{"compound": "TaPI", "space_group": "P-6m2", "method": "r²SCAN+rVV10", "D(E) averaged from about 0.4 eV below to about 0.4 eV above EF [states/eV per atom]": 0.546}
{"compound": "NbO₈Ti₃", "space_group": "C2/m", "method": "DFT (PBE)", "remark": "doubtful: the average over energy may be far from the value at the Fermi level itself, and can even change the other way", "D(E) averaged from about 0.4 eV below to about 0.4 eV above EF [states/eV per atom]": 0.360, "spin polarization around the Fermi energy [%]": 19.79}
{"compound": "NbO₈V₃", "space_group": "Cmmm", "system": "+4.5% shear, axes [001] and [100]", "method": "DFT (PBE)", "D(E) averaged from about 0.4 eV below to about 0.4 eV above EF [states/eV per atom]": 0.453, "spin polarization around the Fermi energy [%]": 92.46, "largest local spin magnetic moment μ_spin [Bohr magnetons]": 1.356, "E_strain [meV per atom]": 7.274, "shearing stress [GPa]": 4.893}
{"compound": "rutile vanadium dioxide", "system": "AFM, alternating (001) planes", "method": "LDA+U", "D(E) averaged from about 0.4 eV below to about 0.4 eV above EF [states/eV per atom]": 0.188, "largest local spin magnetic moment μ_spin [Bohr magnetons]": 0.927}
{"compound": "GaSe₄Ta₄Te₄", "space_group": "F-43m", "method": "LAK", "remark": "doubtful: the average over energy may be far from the value at the Fermi level itself, and can even change the other way", "D(E) averaged from about 0.4 eV below to about 0.4 eV above EF [states/eV per atom]": 0.584}
{"compound": "MnNi", "space_group": "Amm2", "system": "ε_[010] = +2%, uniaxial", "method": "DFT (PBEsol)", "remark": "doubtful: the average over energy may be far from the value at the Fermi level itself, and can even change the other way", "D(E) averaged from about 0.4 eV below to about 0.4 eV above EF [states/eV per atom]": 1.253}
{"compound": "CaTi2O4", "space_group": "Cmcm", "system": "+0.8% uniaxial strain along [010]", "method": "GFN1-xTB (tight binding)", "D(E) averaged from about 0.4 eV below to about 0.4 eV above EF [states/eV per atom]": 0.738, "E_strain [meV per atom]": 0.664, "longitudinal stress in uniaxial tension (+) or compression (−) [GPa]": 2.701}
{"compound": "Co5Pt3Pd2", "space_group": "P2/m", "system": "no spin", "method": "rSCAN", "D(E) averaged from about 0.4 eV below to about 0.4 eV above EF [states/eV per atom]": 2.047}
{"compound": "Ga₇Pt₃", "space_group": "Im-3m", "method": "r2SCAN meta-GGA", "remark": "doubtful", "D(E) averaged from about 0.4 eV below to about 0.4 eV above EF [states/eV per atom]": 0.262}
{"compound": "Mn2PtNiSb2", "space_group": "P-62m", "method": "DFT (PBE)", "D(E) averaged from about 0.4 eV below to about 0.4 eV above EF [states/eV per atom]": 0.640, "spin polarization around the Fermi energy [%]": -24.86, "largest local spin magnetic moment μ_spin [Bohr magnetons]": 3.545}
{"compound": "InBeN", "space_group": "Cmce", "method": "DFT (PBEsol)", "D(E) averaged from about 0.4 eV below to about 0.4 eV above EF [states/eV per atom]": 0.097, "G_Hill [GPa]": 51.42, "Hill-averaged Young's modulus [GPa]": 127.5}
{"compound": "AgCo", "space_group": "R-3m", "system": "AFM, alternating (11-20) planes", "method": "WC", "D(E) averaged from about 0.4 eV below to about 0.4 eV above EF [states/eV per atom]": 1.529, "largest local spin magnetic moment μ_spin [Bohr magnetons]": 1.498, "energy relative to the ferromagnetically initialized state [meV per Co atom]": 188.5}